DFT results

We ran SCAN on Ta2W3Al2 in R-3m and found that its DOS near EF (about ±0.2 eV) is 0.586 states/eV per atom.
When SnSi6C3Ge4 in Cm is calculated with LDA, the DOS near EF (about ±0.4 eV) is 0.188 states/eV per atom.